{"formula": "gaseous Al6(C3H7N)6H6 (C3H7N has SMILES CC(C)[N-2])", "case": "from the crystal with space group P-1, 4 formula units per primitive cell", "xc": "rev-vdW-DF2", "total dipole moment μ_tot [D]": 0.00, "average aluminum–nitrogen bond length [Å]": 1.931, "mean bridged Al-Al distance [Å]": 2.710}
{"formula": "amorphous mixed oxide of indium, gallium and zinc in the atomic proportions 1:2:1", "case": "O atom (neighbours Ga at 1.81 Å (which has 3 O), Zn at 1.98 Å (4 O), In at 2.12 Å (5 O); 2.99 Å from the defect) at an O vacancy (charge +1; the missing O was bonded to 1 In, 2 Ga and 1 Zn; nearest metals Ga at 1.8 Å, In at 1.9 Å, Ga at 2.1 Å, Zn at 2.5 Å and Zn at 3.5 Å)", "xc": "LAK on r2SCAN geometries", "remark": "not checked against measurements; a learned potential made the glass; this form is never the stable one in HSE06", "¹⁷O Fermi contact term [MHz]": -39.7, "¹⁷O hyperfine coupling A_xx (smallest-magnitude principal value) [MHz]": -26.2, "¹⁷O hyperfine tensor eigenvalue of second-largest magnitude [MHz]": -26.7, "¹⁷O hyperfine tensor eigenvalue of greatest magnitude [MHz]": -66.2}
{"formula": "Ti(CH3CH(CH3)O) adsorbed on Si/Ti-terminated C54-TiSi2(131) (axes a < b < c)", "xc": "optB88-vdW//rev-vdW-DF2", "remark": "the same calculation in rev-vdW-DF2 missed its lab check", "formation energy w.r.t. Ti(s) + CH₄(g) + H₂O(g) + H₂(g) [eV]": -0.31}
{"formula": "h-BN-like ZnO with 66.7% Mg substitution on the cation sublattice, layers constrained to be planar", "case": "Mg₃₂Zn₁₆O₄₈ SQS supercell, one configuration, coherent with wurtzite (0001) at +1% biaxial strain", "xc": "r2SCAN+rVV10", "remark": "not checked against measurements", "a-axis length [Å]": 3.290, "lattice constant c [Å]": 4.445}
{"formula": "CH₂CHCH₂* dissociation to CH₂CHCH* + H* on the NiAl(110) surface exposing both Al and Ni", "xc": "rev-vdW-DF2", "remark": "this method missed its lab check", "activation energy (E_a) relative to the adsorbed reactant state [eV]": 0.87}
{"formula": "NiSi(010) surface step COH(ad) → CO(ad) + H(ad) (Ni/Si-terminated, cell edges b < a < c)", "xc": "rev-vdW-DF2", "remark": "this method missed its lab check", "activation energy (E_a) relative to the adsorbed reactant state [eV]": 0.49}
{"formula": "cubic CTa", "sg": "Fm3̄m, no. 225", "case": "Ti atom occupying a Ta lattice site (Ti_Ta)", "xc": "r2SCAN", "remark": "not checked against measurements", "dissolution energy of Ti with elemental bulk Ti and Ta as reference states [eV]": -1.09}
{"formula": "isolated neutral Ar–Co diatomic system", "case": "lowest state identified, spin-unrestricted SCF", "xc": "scalar-relativistic Hartree-Fock", "remark": "unlike r2SCAN's", "net number of unpaired electrons at 1.4 Å": 3, "net number of unpaired electrons at 1.5 Å": 3, "net number of unpaired electrons at 1.6 Å": 3, "net number of unpaired electrons at 1.8 Å": 3}
{"formula": "4H-CSi", "case": "Cr atom occupying a Si lattice site (Cr_Si), 4H polytype, charge +1, spin 1/2, on the hexagonal site of Si, about C1 symmetry, nucleus: Si with 4 C at 1.87 to 1.91 Å, 3.1 Å from the atom with the most spin, the higher in isotropic coupling's size of 2 such", "xc": "DD-PBE0 on HSE06 geometries", "remark": "the isotropic part lacks core polarization", "²⁹Si isotropic hyperfine coupling constant [MHz]": -16.5, "anisotropic HF interaction constant b for ²⁹Si (defined by A∥ = a + 2b) [MHz]": -2.22}
{"formula": "ZrO₂(1̄11) (monoclinic, hydroxylated, bridging OH at 4.5 nm⁻²)", "case": "Cl atom (bonded to Mo, and to Zr of the surface; accepting an H bond from O) of intact adsorbed MoO2Cl2, surface coverage 0.75 nm⁻²", "xc": "PBEsol ΔSCF on r2SCAN+rVV10 geometries", "remark": "its lab check passed, but had no case like this; a bond of the surface opens", "Cl 2p3/2 core-level binding energy (CLBE, from the surface's pre-adsorption vacuum level, aligned to one measured peak) [eV]": 203.10}
{"formula": "AlBrCl₂* dissociation to AlBrCl* + Cl* on the Al₃Sc(111) surface exposing both Al and Sc", "xc": "r2SCAN+rVV10//rev-vdW-DF2", "remark": "this method puts whole depositions too far uphill", "ΔE of reaction with adsorbates at infinite separation [eV]": -0.13}
{"formula": "reaction RhCp(CO)2* → RhCp(CO)* + CO* on Rh(111) precovered with 1.9 (Cp) per nm²", "case": "slab area 1.57 × 10⁻¹⁴ cm² per cell", "xc": "r2SCAN+rVV10//rev-vdW-DF2", "remark": "the same calculation in rev-vdW-DF2 missed its lab check on clean surfaces' barriers; the slab's lower magnetic state isn't used", "activation energy (E_a) relative to the adsorbed reactant state [eV]": 0.08, "saddle-point energy with respect to the gaseous reactant [eV]": -3.58, "transition-state energy relative to that on the clean surface, both referenced to the gas phase [eV]": 0.03}